Computed values

According to PBEsol+DMFT, ZrPd2P2 [P-3m1] has a largest paramagnetic-state d-shell local moment at long times of 0.036 μB, a largest instantaneous d-shell moment m_inst of 0.805 μB and a quasiparticle mass enhancement of 1.028. At the PBEsol+DMFT level, LaMo2Si2N [I4/mmm] shows a largest paramagnetic-state d-shell local moment at long times of 0.082 μB, a largest instantaneous d-shell moment m_inst of 1.733 μB and a quasiparticle mass enhancement of 1.120. According to PBEsol+DMFT, rutile VO2 (constrained to the CrO2 lattice) has a largest paramagnetic-state d-shell local moment at long times of 0.721 μB, a largest instantaneous d-shell moment m_inst of 1.569 μB and a quasiparticle mass enhancement of 2.242. At the PBEsol+DMFT level, WNi4Al3 [I4/mmm] shows a largest paramagnetic-state d-shell local moment at long times of 0.047 μB, a largest instantaneous d-shell moment m_inst of 0.989 μB and a quasiparticle mass enhancement of 1.164. According to PBEsol+DMFT, Mn3V2O8 [P-1] (constrained to the Zn3V2O8 lattice) has a largest paramagnetic-state d-shell local moment at long times of 4.765 μB and a largest instantaneous d-shell moment m_inst of 4.790 μB. At the PBEsol+DMFT level, V4SnN2Se [P-6m2] shows a largest paramagnetic-state d-shell local moment at long times of 0.564 μB, a largest instantaneous d-shell moment m_inst of 1.882 μB and a quasiparticle mass enhancement of 1.622. At the PBEsol+DMFT level, CuSeO3 [P21/m] (constrained to the AgSeO3 lattice) shows a largest paramagnetic-state d-shell local moment at long times of 0.939 μB and a largest instantaneous d-shell moment m_inst of 0.982 μB. At the PBEsol+DMFT level, CoAlSi [P21/m] shows a largest paramagnetic-state d-shell local moment at long times of 0.095 μB, a largest instantaneous d-shell moment m_inst of 1.295 μB and a quasiparticle mass enhancement of 1.170. At the PBEsol+DMFT level, MnP2 [P6/mmm] (remark: not the ground state) shows a largest paramagnetic-state d-shell local moment at long times of 3.565 μB and a largest instantaneous d-shell moment m_inst of 3.712 μB. At the PBEsol+DMFT level, MoCo2 [Immm] shows a largest paramagnetic-state d-shell local moment at long times of 0.397 μB, a largest instantaneous d-shell moment m_inst of 1.769 μB and a quasiparticle mass enhancement of 1.663. According to PBEsol+DMFT, Ti3S2Se4 [P-3m1] has a largest paramagnetic-state d-shell local moment at long times of 0.066 μB, a largest instantaneous d-shell moment m_inst of 1.475 μB and a quasiparticle mass enhancement of 1.095. According to PBEsol+DMFT, MgRuGe2O6 [C2/m] has a largest paramagnetic-state d-shell local moment at long times of 0.000 μB and a largest instantaneous d-shell moment m_inst of 0.935 μB. According to PBEsol+DMFT, B19 TiAu martensite (-3% biaxial strain parallel to (100)) has a largest paramagnetic-state d-shell local moment at long times of 0.509 μB, a largest instantaneous d-shell moment m_inst of 1.724 μB and a quasiparticle mass enhancement of 1.519. At the PBEsol+DMFT level, ZrTa2NbB4 [Pmm2] shows a largest paramagnetic-state d-shell local moment at long times of 0.039 μB, a largest instantaneous d-shell moment m_inst of 1.681 μB and a quasiparticle mass enhancement of 1.020. At the PBEsol+DMFT level, SrCo2GeP [I4mm] shows a largest paramagnetic-state d-shell local moment at long times of 0.136 μB, a largest instantaneous d-shell moment m_inst of 1.390 μB and a quasiparticle mass enhancement of 1.239. According to PBEsol+DMFT, Sc6Co2NiPt3 [I4mm] has a largest paramagnetic-state d-shell local moment at long times of 0.389 μB, a largest instantaneous d-shell moment m_inst of 1.456 μB and a quasiparticle mass enhancement of 1.348.